First-principles data

When scission of surface-bound CH<sub>2</sub>CC into surface-bound CH<sub>2</sub> and C2 on Cu(111) is calculated with optB88-vdW//rev-vdW-DF2 (remark: the same calculation in rev-vdW-DF2 missed its lab check), the activation barrier from the adsorbed reactant is 2.05 eV.